| compound | symmetry | case | method | remark | result |
|---|---|---|---|---|---|
| low-density amorphous InGaZnO$_{4}$ (4.75 g/cm³) | - | O atom (neighbours Ga at 1.92 Å (which has 4 O), In at 2.04 Å (5 O), In at 2.08 Å (4 O); 2.49 Å from the defect) at an O vacancy holding one H (charge -1; as H on metal; the missing O was bonded to 1 In, 1 Ga and 2 Zn; nearest metals Zn at 1.7 Å, Ga at 2.0 Å, Zn at 2.3 Å, In at 2.5 Å and Zn at 3.2 Å) | HSE06 ΔSCF on r2SCAN geometries | not checked against measurements; a learned potential made the glass; it may ionize in a larger cell; metals trap two of the electrons, and in HSE06 such forms are almost never as stable as charge +1; without the cell's charged background, about 0.2 eV higher per unit of positive charge | O 1s XPS binding energy shift vs. the mean over O atoms in the defect-free film -0.25 eV |
| glassy SiO$_{2}$ of low density | - | one CO2 molecule, permeation bottleneck of one glass cell, within a ring comprising 12 silicon and 12 oxygen atoms, nearest atom of the undisturbed matrix 2.91 Å from the centre, shortest contact 2.93 Å, O to O | transition-state theory on r2SCAN+rVV10 | not checked against measurements; the glass is a bond-switching model; one of the path's saddles is unconfirmed, so the barrier may be too low; the top is approximate, as no saddle converged; uncertain by an order of magnitude or more; a real film may be far more permeable | base-10 logarithm of the gas permeability of that cell in mol/(m·s·Pa) at 200 °C in the dilute limit -11.4; base-10 logarithm of the gas permeability of that cell in mol/(m·s·Pa) at 400 °C in the dilute limit -12.2; base-10 logarithm of the gas permeability of that cell in mol/(m·s·Pa) at 900 °C in the dilute limit -12.8 |
| atomic Cl adsorbed on bare monoclinic HfO2(-111) | - | coverage 0.76 per nm² | r2SCAN+rVV10 | not checked against measurements | adsorption energy, negative when adsorption is favourable -1.74 eV; E$_{ad}$ referenced to 0.5 Cl$_{2}$ -0.43 eV |
| dissociation of adsorbed Al(N(CH$_{3}$)$_{2}$)Cl into adsorbed AlCl and N(CH$_{3}$)$_{2}$ on Al-terminated Al$_{3}$Ta(110) | - | - | harmonic transition-state theory on r2SCAN+rVV10//rev-vdW-DF2 | the same calculation in rev-vdW-DF2 missed its lab check on barriers | log10 k$_{fwd}$ (s⁻¹) at 200 °C 0.4; log10 k$_{fwd}$ (s⁻¹) at 300 °C 2.7; log10 k$_{fwd}$ (s⁻¹) at 400 °C 4.3; log10 of the site-normalized backward rate constant in s⁻¹ at unit coverages, 300 °C 9.3 |
| gaseous La(OMe)3 | - | name: trimethoxolanthanum | ωB97X-D3(BJ) | - | center-to-ligand La-O separation 2.192 Å; θ_O-La-O 117 ° |
| bare Cu(111) | - | inhibitor layer of aniline (bound by aniline → C6H6N* + ½ H2), 1.48 nm² cell | optB88-vdW//r2SCAN+rVV10 | r2SCAN+rVV10 missed its lab check on layers' densities and losses | incremental reaction energy per molecule from 4 to 4.7 molecules per nm² 0.04 eV |
| otherwise H-covered Si(110) | - | reaction SiH2Cl2(g) → SiHCl2* + H* (dissociative adsorption) at two bonded surface atoms (bare Si and bare Si), 1.25 nm² cell | transition-state theory on HSE06-D3(BJ)//r2SCAN+rVV10 | r2SCAN+rVV10 missed its lab check on barriers | log10 of the rate constant in s⁻¹ from the adsorbed state at 800 °C 10.2; log10 of the rate constant in s⁻¹ from the adsorbed state at 1000 °C 10.4 |
| HF adsorbed on Rh(211) | - | - | RPBE//rev-vdW-DF2 | the same calculation in rev-vdW-DF2 missed its lab check on binding energies | ΔG of adsorption at 200 °C and a pressure of 10 Pa, harmonic adsorbate model 0.86 eV; ΔG of adsorption at 300 °C and a pressure of 10 Pa, harmonic adsorbate model 1.05 eV; ΔG of adsorption at 400 °C and a pressure of 10 Pa, harmonic adsorbate model 1.24 eV |
| surface step Zn(C$_{2}$H$_{5}$)(acac)* → Zn(C$_{2}$H$_{5}$)* + acac* on the Ir(111) surface | - | acac: acetylacetonate | rev-vdW-DF2 | this method missed its lab check | activation energy from the adsorbed reactant 0.57 eV; transition-state energy referenced to the vapor-phase reactant -1.99 eV |
| diamond-cubic Ge | Fd$\bar{3}$m | vacancy, at the measured lattice, charge -3, spin 1/2, about C1 symmetry, nucleus: Ge with 4 Ge at 2.45 to 2.48 Å, 7.53 Å from the atom with the most spin | r2SCAN on HSE06 geometries | probably depends on the cell's size; sensitive to the k-mesh | net spin within the atom's Voronoi cell 0.031 electrons |
| reaction Al(CH3)(Cp)* → Al(Cp)* + CH3* on Al-terminated γ-TiAl(110) | - | - | r2SCAN+rVV10//rev-vdW-DF2 | this method puts whole depositions too far uphill; the slab's lower magnetic state isn't used | energy of reaction with all species adsorbed separately 0.02 eV |
| TaAs | I4$_{1}$md | unsupported (100) film with a thickness of 0.52 nm, made, 3-layer slab | PBEsol on rescaled r2SCAN geometries | not checked against measurements | formation energy per atom relative to the parent bulk crystal at 0 K 1.079 eV atom⁻¹; excess energy per unit nominal surface area at 0 K 2.60 J/m² |
| interstitial Al in a-SiN:H with 20 at.% H | - | total cell charge 0, mean over cells of the lowest-energy site | r2SCAN meta-GGA | not checked against measurements; the glass is a bond-switching model; an electronic state is unsure; charge or spin leaves the guest in some cells; the guest binds to a flaw of the glass in some cells | formation energy in the Al-rich limit (bulk Al reference) 0.15 eV; solution energy relative to a free Al atom -3.44 eV |
| Al(C2H5)Cp adsorbed on Al-terminated RuAl(100) | - | - | rev-vdW-DF2 | this method missed its lab check | formation energy E$_{f}$ with respect to solid aluminum and gaseous CH$_{4}$ and H$_{2}$ 6.15 eV |
| substitutional N at the O site in a-InGaZnO with In:Ga:Zn = 1:4:1 | - | site: O, original bonds: O–Ga 1.82 Å, O–Ga 1.83 Å, O–Zn 2.02 Å | HISS | a learned potential made the glass; not checked against measurements, and a related check on crystals missed; one site in one model | energy of the oxygen vacancy filling reaction with half a molecule of N$_{2}$ (defect charge 0 unfilled and -1 filled, Fermi level at the conduction band minimum, negative if favoured) -0.71 eV; energy of the oxygen vacancy filling reaction with half a molecule of N$_{2}$ (defect charge +2 unfilled and -1 filled, Fermi level at the conduction band minimum, negative if favoured) -2.74 eV |
| Si3Ge (P-4m2) with Al on 2.08% of the Si sites (7.5×10²⁰ cm⁻³) | - | ordered alloy, periodic array of neutral dopants, site beside 2 Si and 2 Ge, at the undoped r2SCAN lattice, site symmetry mm2, no spin-orbit coupling | HSE06 on r2SCAN geometries | this method missed its lab check; another form is close in energy, and other methods may prefer it | optical effective mass of the undoped host at the same hole concentration in the rigid-band approximation 0.348 m_0; unscreened plasma energy of the undoped host in the rigid-band approximation at the same hole concentration 1.73 eV |
| polar orthorhombic (Pca21) HfO$_{2}$ with Sc on 6.25% of the cation sites and F on 3.12% of the anion sites | - | zero external stress, one special quasi-random Hf$_{30}$Sc$_{2}$O$_{62}$F$_{2}$ cell, domain-wall-free switching with interchange of the spacer and polar layers | DFT-LDA | the same calculation in r2SCAN+rVV10 missed its lab check; another path to the same state is lower; real films switch at far lower fields | theoretical intrinsic coercivity from the steepest slope of the polarization-reversal path, forward 23.2 MV/cm; backward intrinsic coercive field (maximum-slope estimate from the switching path) 17.5 MV/cm |
| a-InGaZnO (In:Ga:Zn = 3:2:1) | - | Ga atom (bonded to 4 O; 2.75 Å from the defect) at interstitial H (charge -1; as H on metal; nearest metals In at 1.9 Å, In at 2.0 Å, Ga at 2.8 Å, Ga at 3.0 Å and In at 3.5 Å) | r2SCAN meta-GGA | such values missed their lab check; a learned potential made the glass; the structure isn't a minimum in HSE06; usually not the lowest form at this charge | C_Q(⁷¹Ga) 21.5 MHz; electric-field-gradient (EFG) asymmetry η 0.82 |
| amorphous oxide of In and Ga in the atomic ratio 1:1 | - | In atom (neighbours O at 2.03, 2.06, 2.06 and 2.09 Å; nearest metal Ga at 3.25 Å; 2.54 Å from the defect) at interstitial H (charge 0; as H on metal; nearest metals In at 1.9 Å, Ga at 2.3 Å, In at 2.5 Å, Ga at 2.9 Å and In at 3.1 Å) | r2SCAN meta-GGA | a learned potential made the glass; the structure isn't a minimum in HSE06; this form is never the stable one in HSE06 | s-like net spin within the atom's PAW radius -0.004 electrons; atomic p spin population (PAW sphere) -0.004 electrons; d contribution to the atomic spin moment inside the PAW sphere 0.000 electrons |
| an adlayer of (CH3)3CN on Si-terminated hexagonal MoSi2(10-11) | - | 1.07 nm² cell | RPBE//rev-vdW-DF2 | not checked against measurements | average formation energy per adsorbate at a coverage of 0.9 nm⁻², relative to gas-phase CH$_{4}$, NH$_{3}$ and H$_{2}$ 3.57 eV; average formation energy per adsorbate at a coverage of 1.9 nm⁻², relative to gas-phase CH$_{4}$, NH$_{3}$ and H$_{2}$ 3.56 eV; average formation energy per adsorbate at a coverage of 2.8 nm⁻², relative to gas-phase CH$_{4}$, NH$_{3}$ and H$_{2}$ 3.87 eV; average formation energy per adsorbate at a coverage of 3.7 nm⁻², relative to gas-phase CH$_{4}$, NH$_{3}$ and H$_{2}$ 4.25 eV |
| binding of F⁻ to [TeF$_{4}$(H$_{2}$O)] in water to give [TeF$_{5}$]⁻ and H$_{2}$O | - | - | DLPNO-CCSD(T)/CBS//B3LYP-D4 plus ωB97M-V/SMD solvation with no outer waters | the same calculation in ωB97M-V/SMD missed its lab check; the method's mean absolute error on like measurements is 9.5 log units | log K for binding at 25 °C 21.5 |
| the reaction Ru(CH2CHCHCH2)(CO)3* → Ru(CO)3* + CH2CHCHCH2* on Ru(0001) | - | - | optB88-vdW//rev-vdW-DF2 | this method puts whole depositions too far uphill | energy of reaction with all species adsorbed separately -0.05 eV |
| cyclo[C(CHCH)CHCHCHCHCH] adsorbed on Mo(111) | - | - | RPBE//rev-vdW-DF2 | the same calculation in rev-vdW-DF2 missed its lab check | formation energy relative to CH$_{4}$(g) and H$_{2}$(g) 9.24 eV |
| SiH$_{3}$N(CH$_{3}$)$_{2}$(a) → SiH$_{2}$N(CH$_{3}$)$_{2}$(a) + H(a) step on the C49-TiSi$_{2}$(021) slab terminated by Si (bulk cell with a < c < b) | - | - | r2SCAN+rVV10//rev-vdW-DF2 | not checked against measurements; the surface itself rearranges | energy of reaction with all species adsorbed separately -0.48 eV |